Computed values

formula & space group & case & theory & remark & result & experimental value \\
\hline
GeSnO$_4$ & Cmmm & (100) surface, 13.1 Å film & GGA-PBE & - & mean nearest-neighbor separation 1.929 angstrom; z$_{max}$ − z$_{min}$ of the slab's atomic positions 12.71 angstrom; closest atom–atom distance 1.816 angstrom & - \\
Al$_2$NiCo & Pmm2 & (110) surface, 8.7 Å film & GGA-PBE & - & surface energy per unit area 1.32 J m-2 & - \\
Ba2LaNbO6 & C2/m & (010) surface, 12.1 Å film & WC & - & electron affinity (EA) 1.77 eV & - \\
Ga$_6$P$_5$As & Pm & - & GGA-PBE & - & theoretical widest DOS gap near the Fermi level E$_F$ 1.262 eV; theoretical HOMO-LUMO gap 1.262 eV & - \\
TiHfPb$_2$O$_6$ & P4/mmm & - & GGA-PBE & - & formation energy -2.42 eV atom⁻¹ & - \\
carbon & Fd-3m & (110) surface, 5.0 Å film, hydrogen-capped & PBE+D3(BJ) & - & E$_{vac}$ − E$_{VBM}$ 3.51 eV & - \\
chalcopyrite silver indium ditelluride & - & (110) surface, 6.8 Å film & HSE06@PBE & - & theoretical min. direct gap 1.865 eV & bulk AgInTe2 (I-42d): smallest direct gap = 1.12 eV (300 K, absorption) \\
NiMgH$_2$ & P4/mmm & $\mathrm{Mn_{Mg}}$, under +1% of biaxial strain in the (001) plane (on the ordered crystal's own axes), 1 in 8 & GGA-PBEsol & doubtful & total magnetization of the cell 3.535 μ_B & - \\
W$_2$SSe$_3$ & C2/m & 2D sheet, 2 layers & HSE06@PBE & - & theoretical bandgap energy 1.88 eV & - \\
PtSn$_2$S$_2$Se$_4$ & Cm & 2D sheet, 1 layer & PET-OMAD-S+D3(BJ) (machine-learned potential) & - & cleavage energy E$_{cl}$ 0.65 J m-2 & - \\
ilmenite-type NiMnO$_3$ & - & $\mathrm{O_{i}}$[0], 40-atom cell, from the pure elements & r2SCAN+rVV10 & doubtful: it includes the strain energy of another functional's geometry & energy of formation 2.84 eV & - \\
cadmium dichloride & Pnnm & (001) surface, 9.7 Å film & DFT-LDA & doubtful: it includes the strain energy of another functional's geometry & surface energy per unit area 0.48 J m-2 & - \\
Al$_5$Ni$_3$ & C2/m & $\mathrm{Vac_{Al}}$[0] (next to 6 Al and 6 Ni), 32-atom cell, Al-rich & r²SCAN & doubtful: it includes the strain energy of another functional's geometry & energy of formation 0.87 eV & - \\
Nb3Co8Al & C2/m & - & MACE-MPA-0 (machine-learned potential) & - & cell volume per atom 12.4 Å³ per atom & - \\
CdZnNa$_4$S$_4$ & I222 & (001) surface, 16.3 Å film & r²SCAN & - & electron affinity (EA) 2.32 eV & - \\
ZrHfBr$_7$Cl & P1 & - & rVV10 & - & theoretical bandgap energy 2.71 eV & - \\
NaMoO2 & R-3m & (11-20) surface, 7.1 Å film & DFT-LDA & doubtful: it includes the strain energy of another functional's geometry & surface energy per unit area 1.68 J m-2 & - \\
Li$_4$Cl$_3$F & Pm-3m & - & r²SCAN & - & cell volume per atom 14.9 Å³ per atom & - \\
monoclinic gallium sesquioxide & - & $\mathrm{Vac_{Ga}}$[0] (4-fold site), 30-atom cell & GGA-PBE & - & total magnetization of the cell 3 μ_B; largest atomic spin magnetic moment 0.432 μ_B & - \\
Fe3Co2Ni & Cmmm & (100) surface, 7.8 Å film & GGA-PBE & - & surface energy per unit area 2.19 J m-2 & - \\
V$_2$CN & P4/mmm & (110) surface, 10.3 Å film & PET-OMAD-S (machine-learned potential) & - & surface energy per unit area 0.98 J m-2 & - \\
BaSrZrTiO6 & F-43m & - & GGA-PBEsol & - & ε(0) 171.6 & - \\
PtPdBr$_4$ & - & 2D sheet & SevenNet-0 (machine-learned potential) & doubtful: it relaxed to a cell whose proportions differ from the given one's by over 8% & formation energy -0.38 eV atom⁻¹ & - \\
Ta4CN3 & Fmm2 & - & PET-MAD-S 1.6 (machine-learned potential) & - & G$_H$ 209.7 GPa; Hill Young's modulus E$_H$ 496.8 GPa; maximum zone-centre phonon frequency ω$_{max}$ of the modelled cell 642.0 1/cm; energy relative to the composition-weighted average of TaC and TaN in their P-6m2 forms -90.72 meV per atom & - \\